monoclinic Fe$_{8}$O$_{9}$(OH)$_{6}$ (space group C2/m, no. 12) by r2SCAN+U+rVV10 → bulk modulus 102 GPa